Computed values

dehydrated amorphous SiO$_2$ surface exposing strained silicon atoms and bearing 1.4 free OH groups per square nanometer, C atom (bonded to 3 H and O; C-O 1.48 Å) of intact adsorbed SiPh(OMe)3, surface coverage 0.69 nm⁻² by PBEsol ΔSCF on r2SCAN+rVV10 geometries (remark: its lab check passed, but had no case like this; one small patch, and a learned potential made the glass; the surface is metastable, as it has a lower form; at best metastable, as a reacted form is lower) → C 1s core ionization energy (relative to the vacuum level of the surface with no adsorbate, calibrated using one experimental peak) 292.85 eV